PBEsol on HSE06 geometries gives an oxygen–carbon defect pair (O(i)–C(Al)) in alpha-aluminium oxide (charge 0, spin 1/2, about C1 symmetry, nucleus: Al with 6 O at 1.81 to 2.08 Å, 1.88 Å from the atom with the most spin) (remark: this charge is never the stable one) an e²qQ/h of ²⁷Al of -6.45 MHz and an atomic spin population (Voronoi partitioning) of -0.002 electrons.
r2SCAN on HSE06 geometries gives interstitial H next to interstitial N in wurtzite AlN (P63mc) (charge -1, spin 1/2, about Cs symmetry, nucleus: Al with 5 N at 1.92 to 1.99 Å, 1.94 Å from the atom with the most spin, mean of 2 alike) (remark: this charge is never the stable one) an e²qQ/h of ²⁷Al of 3.91 MHz and an atomic spin population (Voronoi partitioning) of 0.003 electrons.